First-principles data

According to HSE06, kotoite (Mg3(BO3)2) has a calculated band gap of 7.34 eV.

At the r²SCAN level, monoclinic Ti5NbC5 (#12) shows a calculated band gap of 0.00 eV.

According to HSE06, monoclinic HgAu2SiSe2S2 (#5) has a calculated band gap of 2.29 eV.

According to r²SCAN, monteponite (CdO) has a calculated band gap of 0.10 eV. When CdO (Fm-3m) is measured, the optical gap is 2.3 eV (undoped).

According to r²SCAN, hexagonal Ca5La (#187) has a calculated band gap of 0.00 eV.

According to GW (G₀W₀@HSE06), hexagonal AlNb3O9 (#188) has a calculated band gap of 7.03 eV.

According to GW (G₀W₀@HSE06), rhombohedral Mg2TeSe (#160) has a calculated band gap of 3.60 eV.

At the r²SCAN level, tetragonal MgZn2P2 (#115) shows a calculated band gap of 1.14 eV.